{"compound": "sublimation In2(C4H7O3)2(Me)4(s) → In2(C4H7O3)2(Me)4(g) (C4H7O3 has SMILES COC(=O)C(C)[O-])", "system": "molecular crystal, space group P21", "method": "rev-vdW-DF2", "remark": "this method missed its lab check on differences between like compounds", "zero-point energy difference (gas − solid) [kJ mol⁻¹]": -7.9}
{"compound": "gaseous Ti(NH2)3(NMe2)", "system": "name: triamido(dimethylamido)titanium", "method": "binary-encounter-Bethe (BEB) theory on G0W0 levels//ωB97X-D3(BJ)", "remark": "not checked against measurements", "Maxwellian electron-impact ionization rate coefficient at Te = 2 eV [m³/s]": 9.2e-16, "Maxwellian electron-impact ionization rate coefficient at Te = 3 eV [m³/s]": 6.2e-15, "Maxwellian electron-impact ionization rate coefficient at Te = 5 eV [m³/s]": 3.5e-14, "Maxwellian electron-impact ionization rate coefficient at Te = 10 eV [m³/s]": 1.6e-13}